{"formula": "Rh(Me-amd)(CO)2 adsorbed on Rh(111) precovered with 11.4 Al per nm²", "case": "1.57 nm² cell, Me-amd: N,N'-dimethylacetamidinate", "xc": "r2SCAN+rVV10//rev-vdW-DF2", "remark": "the same calculation in rev-vdW-DF2 missed its lab check on clean surfaces; the surface itself rearranges; the layer rearranges into a higher form than its reference, and a lower one may exist; an adsorbed state may be short-lived; it may split as it lands; the layer has a lower arrangement that the search missed; the search may have missed a lower arrangement of the layer; the slab's lower magnetic state isn't used", "E_ads (negative if bound) [eV]": -4.30}
{"formula": "reaction Ti(CH3CH(CH3)O)4* → Ti(CH3CH(CH3)O)3* + CH3CH(CH3)O* on Si-terminated C54-TiSi2(111) precovered with 7.7 Cl per nm²", "case": "1.82 nm² cell", "xc": "harmonic transition-state theory on optB88-vdW//rev-vdW-DF2", "remark": "the same calculation in rev-vdW-DF2 missed its lab check on clean surfaces' barriers; the surface itself rearranges; an adsorbed state may be short-lived; the layer rearranges into a higher form than its reference, and a lower one may exist; may include a further rebuilding of the surface; may be too fast, as any rise to the separated fragments isn't counted", "log10 of the rate constant of the forward reaction in s⁻¹ at 200 °C": -1.8, "log10 of the rate constant of the forward reaction in s⁻¹ at 300 °C": -0.2, "log10 of the rate constant of the forward reaction in s⁻¹ at 400 °C": 0.9}
{"formula": "HfSiO4", "sg": "I41/amd", "case": "Ti on Hf's site next to a vacancy of O, charge -1, spin 1/2, about Cs symmetry, nucleus: O with 1 Si at 1.62 Å, 1 Hf at 2.09 Å and 1 Ti at 2.24 Å, 2.24 Å from the atom with the most spin, mean of 2 alike", "xc": "PBEsol on HSE06 geometries", "isotropic hyperfine parameter a for ¹⁷O [MHz]": 1.65, "¹⁷O anisotropic HFCC A_aniso (A∥ = A_iso + 2A_aniso) [MHz]": -0.82, "¹⁷O quadrupole coupling constant [MHz]": -2.44, "integrated spin magnetization in the atom's Voronoi volume [electrons]": 0.002}
{"formula": "hydroxyl-covered wurtzite-type ZnO(0001) bearing 5.6 bridge-bonded OH groups per square nanometer", "case": "Zn atom (in CH3Zn; bonded to C, and to 2 O of the surface) of the adsorbed product of the step O-H* + ZnMe2 → O-ZnMe* + CH4, coverage 0.92 per nm²", "xc": "r2SCAN ΔSCF on r2SCAN+rVV10 geometries", "remark": "its lab check passed, but had no case like this; the slab has an unscreened polarization field; the product may have lower forms", "Zn 2p3/2 XPS shift due to final-state effects, measured from the substrate's own peak [eV]": -0.06}
{"formula": "PtAl2 (platinum dialuminide)", "sg": "No. 225", "case": "fluorite-type structure, under a constant hydrostatic tension of 2 GPa, in tension along [111], other stresses relaxed, stress and strain counted from the hydrostatic state", "xc": "r2SCAN", "lowest normal-mode frequency of a small supercell at tensile strain ε = 15% (centre-of-mass translations omitted, negative for an unstable mode) [THz]": 0.69}
{"formula": "corundum (alumina)", "case": "vacancy on the Al sublattice neighboring a substitutional Ga impurity at the Al site, charge 0, spin 3/2, about C1 symmetry, nucleus: Ga with 6 O at 1.87 to 2.06 Å, part of the defect, 2.03 Å from the atom with the most spin", "xc": "DD-PBE0 on HSE06 geometries", "remark": "a state with opposed spins is lower; the ground state is unsure; the isotropic part lacks core polarization", "A_iso(⁶⁹Ga) [MHz]": -29.8, "⁶⁹Ga anisotropic hyperfine parameter b (A∥ = a + 2b) [MHz]": 0.82}
{"formula": "SiO2 on strained Si0.75Ge0.25(001), lattice-matched in-plane to Si", "case": "Si dangling bond (backed by two Si and one Ge, a model of the Pb1 centre) near the interface, 1.0 Å into the Si0.75Ge0.25 from interface 1, total charge 0, reaction: Si-Cl + H2O → Si-OH + HCl", "xc": "r2SCAN + transition-state theory with a kT/h prefactor", "remark": "one path at one site in one model; an end point may not be fully relaxed; not checked against measurements", "log10(kf/s⁻¹) with zero-point energy correction at 125 °C": -2.1, "log10(kf/s⁻¹) with zero-point energy correction at 400 °C": 4.3, "zero-point-corrected log10 of the reverse reaction rate in s⁻¹ at 125 °C": 3.1, "zero-point-corrected log10 of the reverse reaction rate in s⁻¹ at 400 °C": 7.3}
{"formula": "amorphous indium-gallium oxide (1:5 In:Ga)", "case": "O atom (bonded to 1 In and 2 Ga; 2.86 Å from the defect) at an O vacancy (charge +2; the missing O was bonded to 1 In and 2 Ga; nearest metals Ga at 2.2 Å, Ga at 2.4 Å, Ga at 2.8 Å, Ga at 2.8 Å and In at 2.9 Å)", "xc": "r2SCAN", "remark": "not checked against measurements; a learned potential made the glass; without the cell's charged background, about 0.2 eV higher per unit of positive charge; with the core hole its sign may differ", "initial-state O 1s core-level binding energy shift relative to the O average in the defect-free film [eV]": -0.52, "ΔEB(O 1s, initial state) with respect to the same site in the defect-free cell [eV]": 0.34}
{"formula": "3C-SiC", "sg": "F-43m", "case": "Mg on Si's site, net spin 3 μB at charge +1 and 2 μB at charge 0", "xc": "r2SCAN", "remark": "such barriers missed their lab check, and real ones can be far lower", "activation barrier for capture of an electron at charge +1, Marcus model [eV]": 2.06, "classical hole capture barrier at charge 0 from the configuration coordinate diagram [eV]": 0.00, "activation barrier for capture of a hole at charge 0, Marcus model [eV]": 0.00}
{"formula": "fluorinated β-Ga2O3(010) surface carrying 2.9 terminal plus 8.7 bridging F per nm²", "case": "surface Ga atom (bonded to 2 O and 2 F, and to 2 Cl of the adsorbate; 0.9 Å below the adsorbate-free surface's top heavy atom) beside reacted HfCl4 (split into Cl3Hf (on F and Ga) and Cl (on Ga)), coverage 0.73 per nm²", "xc": "HSE06 ΔSCF on r2SCAN+rVV10 geometries", "remark": "its lab check passed, but had no case like this; the surface is metastable, as it has a lower form; its calibration, in a metal, may not carry over; other products may be lower", "BE(Ga 2p3/2) relative to E_vac of the surface prior to adsorption (single-line experimental calibration) [eV]": 1125.60}
{"formula": "tungsten substituted on the Hf sublattice and paired with a neighbouring S vacancy in free-standing 1T-HfS2 monolayer", "xc": "r2SCAN+rVV10+SOC", "remark": "such values missed their lab check", "acceptor level (0/−1) above Ev [eV]": 1.66, "acceptor level (0/−1) below Ec [eV]": -0.10, "vacuum-referenced (0/-1) charge transition level [eV]": -4.98}
{"formula": "amorphous gallium-zinc oxide (1:5 Ga:Zn)", "case": "Zn atom (bonded to 5 O; 4.00 Å from the defect) at an O vacancy (charge +2; the missing O was bonded to 1 Ga and 2 Zn; nearest metals Ga at 2.4 Å, Zn at 2.7 Å, Zn at 2.7 Å, Zn at 2.7 Å and Zn at 2.8 Å)", "xc": "HSE06 on r2SCAN geometries", "remark": "such values missed their lab check; a learned potential made the glass", "C_Q (e²qQ/h) of ⁶⁷Zn [MHz]": -21.4}
{"formula": "Si (silicon)", "sg": "No. 227", "case": "interstitial F at the Frank partial of vacancy type, Burgers vector 1/3⟨111⟩, line along ⟨110⟩, fault plane (111), core structure: 5/7 ring, with every atom fourfold, one defect per 15.4 Å of line", "xc": "HSE06 on r2SCAN geometries", "remark": "the same calculation in r2SCAN missed its lab check", "defect–dislocation interaction energy at defect charge q = +1, with attraction counted as positive [eV]": 1.21, "defect–dislocation interaction energy at defect charge q = -1, with attraction counted as positive [eV]": 1.24}
{"formula": "adsorbed AlHCl on Al-terminated NiAl(100)", "xc": "optB88-vdW//rev-vdW-DF2", "remark": "the same calculation in rev-vdW-DF2 missed its lab check", "formation energy relative to Al(s) and HCl(g) [eV]": -2.65}
{"formula": "transition state of the gas-phase reaction Ru(cyclo[CHCHCHCHN])(EtCp) + Si(OH)3(Si(OH)3) → Ru(cyclo[CHCHCHCHN])(Si(OH)3) + Si(OH)3(cyclo[C(CH2CH3)CHCHCHCH])", "case": "singlet path, step 2 of 2; second reactant: a molecular model of an oxygen vacancy, which is an Si-Si bond; surface modeled: silica", "xc": "ωB97X-D3(BJ)", "Si–C distance (bond formed in the reaction) [angstrom]": 1.96, "Si-C MBO (bond formed on reaction)": 0.81}
{"formula": "CuAl2 (copper dialuminide)", "sg": "No. 140", "case": "interstitial O paired with W substituting for Al, θ phase structure, 96-site supercell, 2.22 Å apart, sharing no host neighbours, O beside 3 Al", "xc": "r2SCAN", "remark": "leaves out electrons at density maxima between the atoms", "W Bader charge [e]": -0.65, "O Bader charge [e]": -1.72}